First-principles data

[DD-PBE0 on HSE06 geometries] monoclinic HfO2 (P21/c), S on O's site, charge -1, spin 1/2, on the O site with 3 Hf at a mean 2.08 Å, about C1 symmetry: integrated spin density summed over all Hf sites = 0.67 electrons, integrated spin density summed over all O sites = 0.32 electrons, integrated spin density summed over all S sites = 0.01 electrons
[HSE06] HfSiO₄ (I4₁/amd, No. 141), vacancy on the hafnium sublattice, charge +1, spin 1/2, about C1 symmetry (remark: the state is in doubt): integrated spin density summed over all Hf sites = -0.01 electrons, integrated spin density summed over all O sites = 1.02 electrons, integrated spin density summed over all Si sites = -0.01 electrons
[DD-PBE0 on HSE06 geometries] ordered Hf₀.₅Zr₀.₅O₂ (Pc, No. 7), magnesium on the hafnium site, polar orthorhombic phase, Hf and Zr in alternate (001) planes, charge -1, spin 1/2, about C1 symmetry: integrated spin density summed over all Hf sites = -0.01 electrons, integrated spin density summed over all Mg sites = 0.00 electrons, integrated spin density summed over all O sites = 1.03 electrons, integrated spin density summed over all Zr sites = -0.02 electrons